Calculated properties

Within r2SCAN+rVV10, TiSn2Se6 (C2/m) is found to have a DOS within ~0.2 eV of E_F of 0.212 states/eV per atom. Within PBE+D3(BJ), a 2D slab of Sn2GeSi3P6 (remark: doubtful) is found to have a CBM depth below vacuum of 4.18 eV. A 2D slab of CoSO (P3m1) (layer count 3) was studied in PBE+D3(BJ) (remark: doubtful), where its work function Φ equals 5.51 eV. Sc2MnS3 (Immm) was studied in PET-OMat-S (machine-learned potential) (remark: not the ground state), where its B_0 equals 105 GPa. Within DFT (PBEsol), a neutral O-site vacancy (VO) (next to 1 Ti) in BaTiO3 (Pm) (30 atoms per supercell, pure elements as reference) is found to have a ΔE_f of 5.21 eV. Within DFT (PBEsol), the (100) surface plane of Ga3AsSb2 (I-4m2) (10.6 Å slab) is found to have an average distance from each atom to its closest neighbor of 2.544 Å, a film thickness (nucleus to nucleus) of 9.109 Å and a minimum atomic pair distance r_min of 2.425 Å. Within PW91, a (10-10) thin film of Al (around 7 Å in thickness) is found to have a calculated energy gap of 0.00 eV. The (10-10) surface plane of wurtzite AlP (16.7 Å slab) was studied in HSE06@PBE, where its CBM depth below vacuum equals 3.59 eV.